First-principles data

AuBa2Sb (space group Fm-3m, cubic), (110) slab / r2SCAN+rVV10 / specific surface energy 0.6 J/m2
Ti2MoAs5 (space group Cm) / r2SCAN+rVV10 / enthalpy of formation -0.6 eV/atom
AlCuLa2O6 (space group R32, rhombohedral), (11-20) slab / r2SCAN+U / specific surface energy 1.4 J/m2
CdFe3Ba2As4 (space group P4/nmm, tetragonal), double counting: fixed, bands: r2scan, kelvin: 600 / r2SCAN+DMFT at 600 K with a fixed double counting, paramagnetic / charge gap of the paramagnetic DMFT solution 0.0 eV / m*/m_band (DMFT) 1.50 / linear specific-heat coefficient γ (DMFT, per f.u.) 15.1 mJ/(mol K²) / largest long-lived local moment along one axis in paramagnetic DMFT 0.38 μB / maximum DMFT instantaneous local moment √⟨m_z²⟩ 1.83 μB